boron substituting for carbon with added hydrogen close to the interface of SiO2 with the (0001) and (000-1) faces of 4H-SiC, 3.8 Å into the 4H-SiC from interface 1, the Si face, (0001), of 4H-SiC against SiO2
functional: HISS
remark: one site in one model; the passivant doesn't stay bonded at the defect; the same calculation in HSE06 missed its lab check
transition level above valence band of 4H-SiC (0/-2): 3.26 eV

aqueous-phase reaction SiF3(Si(GeH3)2(SiH3)) + H2O2 -> SiF3(OSi(GeH3)2(SiH3)) + H2O, undissociated molecules at 1 mol/L in pure water, no explicit solvent
functional: r2SCAN-D4/SMD//B3LYP-D4
remark: checked against only a few measurements
Gibbs energy of reaction at 25 °C: -491.9 kJ/mol

(101)-oriented α-cristobalite SiO2 with a single-silanol surface concentration of 4.9 × 10¹⁴ cm⁻², Cu atom (in C5H7CuO2; bonded to 2 O, and to O of the surface) of the adsorbed product of the step O-H* + Cu(acac)2 → O-Cu(acac)* + Hacac, coverage 0.61 per nm²
functional: r2SCAN ΔSCF on r2SCAN+rVV10 geometries
remark: its lab check passed, but had no case like this; its calibration, in a metal, may not carry over; the product may have lower forms; less sure, as electrons probably drifted into a level that the hole pulls down; about the mean of a spin-split line; less sure for a transition metal in a compound
core-level Cu 2p3/2 binding energy (from the vacuum level of the adsorbate-free surface, calibrated to one measured line): 939.38 eV

the reaction MoH2(EtCp)2* → MoH2(EtCp)* + (EtCp)* on Mo(110) precovered with 1.7 (EtCp) per nm², 1.75 nm² cell
functional: r2SCAN+rVV10//rev-vdW-DF2
remark: the same calculation in rev-vdW-DF2 missed its lab check on clean surfaces' barriers; only an estimate, as no saddle converged
energy of the transition state relative to the gas-phase reactant: -3.68 eV
energy of the transition state less that on the clean surface, both relative to the gas: 1.16 eV

reaction Ir(CH2CHCHCH2)(Cp)* → Ir(cyclo[CCHCHCHCH])(CH2CHCHCH2)* + H* on Ir(111) precovered with 5.6 NH per nm², 1.61 nm² cell
functional: optB88-vdW//rev-vdW-DF2
remark: the same calculation in rev-vdW-DF2 missed its lab check on clean surfaces' barriers; the layer has a lower arrangement that the search missed; counts from the reactant's rearranged layer; the top may be too high, as its layer is in a higher form than the reactant's; the search may have missed a lower arrangement of the layer; it binds differently on the clean surface
energy of the transition state less that on the clean surface, both relative to the gas: 0.24 eV

wurtzite zinc(II) oxide, (Ga_Zn + N_O) complex, charge 0, Cs symmetry, local vibrational mode: the 2nd highest of 4
functional: PBEsol at r2SCAN's lattice
remark: its lab check passed, but had no case like this; may lie within the host's longitudinal optical band
harmonic wavenumber: 596 cm-1

amorphous In2O3, In atom (bonded to 6 O; 2.61 Å from the defect) at interstitial H (charge -1; as a hydroxyl; nearest metals In at 2.6 Å, In at 2.7 Å, In at 2.7 Å, In at 2.8 Å and In at 2.9 Å)
functional: r²SCAN
remark: such values missed their lab check, which had only other elements; a learned potential made the glass; it may ionize in a larger cell; metals trap two of the electrons, and in HSE06 such forms are almost never as stable as charge +1; includes a lasting rearrangement of the glass
quadrupole coupling C_Q of ¹¹⁵In: 241 MHz
field-gradient asymmetry η: 0.42

W substituting for Ti at the coincidence interface of C54 TiSi2(001) with bcc Ta(110), substituting on the most compressed Ti site, one solute atom per 1.18 nm², matched at 6:15 surface cells, rotated by 10.7°, Ta strained by 1.6% and 0.2%, with a the shortest axis and c the longest
functional: r²SCAN
remark: not checked against measurements; an idealized interface, with no sites tried inside the Ta
segregation energy from a substitutional site in bulk TiSi2 (negative if bound): 0.08 eV

monoclinic zirconium oxide, (Ge_Zr + Ge_Zr) complex, charge -2, atom: O with 1 Ge at 1.86 Å and 2 Zr at 2.20 to 2.24 Å, 1.9 Å from the defect
functional: r²SCAN
Bader charge of O (ground state): -1.29 e
change in the Bader charge of O (from the perfect crystal): 0.07 e

inverse spinel zinc orthostannate [P4122], Ba_Zn, on the 4c site with 4 O neighbours at a mean 1.99 Å, in the growth that favours it most, with chemical potentials relative to the elements of -5.59 eV for Ba and -2.18 eV for Zn
functional: r2SCAN with HSE06 band edges
remark: not converged with the cell's size; not checked against measurements
formation energy with Fermi level at valence band top (charge 0): 2.06 eV
formation energy with Fermi level in mid gap: 2.06 eV

gaseous RhCp(CO)(thf), name: carbonyl(cyclopentadienyl)(tetrahydrofuran)rhodium
functional: G0W0@ωB97X-D3(BJ)//ωB97X-D3(BJ)
remark: not checked against measurements
binding energy of occupied level 13 (counted from the highest, with levels of like energy grouped): 14.3 eV
binding energy of occupied level 14 (counted from the highest, with levels of like energy grouped): 14.6 eV
binding energy of occupied level 15 (counted from the highest, with levels of like energy grouped): 14.7 eV
binding energy of occupied level 16 (counted from the highest, with levels of like energy grouped): 15.1 eV
binding energy of occupied level 17 (counted from the highest, with levels of like energy grouped): 16.2 eV
binding energy of occupied level 18 (counted from the highest, with levels of like energy grouped): 17.4 eV

alpha-Al2O3 [R-3c], Hf on Al's site next to N on O's site, charge -1, spin 1/2, about C1 symmetry
functional: HSE
net spin on all the Al atoms: 0.05 electrons
net spin on all the Hf atoms: 0.64 electrons
net spin on all the N atoms: 0.00 electrons
net spin on all the O atoms: 0.31 electrons

(0001)-oriented wurtzite Al0.67Sc0.33N between shorted (110)-oriented molybdenum electrodes, 8 cation planes thick, ordered alloy with zigzag chains of the rarer cation, bcc Mo strained to fit the film, single domain, with Si in place of all the outermost cations at its top interface, at the bottom electrode
functional: TASK on r2SCAN+rVV10 geometries
remark: the same calculation in r2SCAN+rVV10 missed its lab check; an interface reacted; includes any change in the interface's bonding
change in the electron barrier on polarization switching (pointing away from the electrode minus toward it): -0.36 eV

HfO2 [Pca21], Ti on Hf's site next to Y on Hf's site, charge 0, spin 1/2, about C1 symmetry, nucleus: O with 1 Ti at 1.88 Å, 1 Hf at 2.22 Å and 1 Y at 2.55 Å, 2.25 Å from the atom with the most spin
functional: DD-PBE0 on HSE06 geometries
remark: a lower, rearranged state exists; the electron may be partly the host's own
isotropic ¹⁷O hyperfine coupling a: -44.5 MHz
axial ¹⁷O hyperfine coupling b (A∥ = a + 2b): -59.8 MHz
quadrupole coupling eQVzz/h of ¹⁷O: -5.57 MHz
net spin on the atom (in its Voronoi cell): 0.378 electrons

amorphous InGaZnO4 with 6.9 OH per nm², band of the symmetric Mo-O stretch of O bonded to Mo (one mode per cell) at the reacting site before the step O-MoO2Cl* + H2O → O-MoO2(OH)* + HCl (earlier: MoO2Cl2 binds at O-H and loses Cl as HCl), 1.2 nm² cell
functional: GGA-PBEsol
remark: not checked against measurements; one small patch, and a learned potential made the glass; rough, from few k-points
infrared intensity (per cell, summed over both in-plane directions): 29 km/mol

diffusion of the pair of substitutional Cl and a vacancy on Ti sites along the (011) twin boundary in C54 TiSi2, with a the shortest axis and c the longest
functional: r²SCAN
remark: not checked against measurements; the defect's lowest form includes an antisite, and might come apart
migration barrier (along [01-1]): 3.11 eV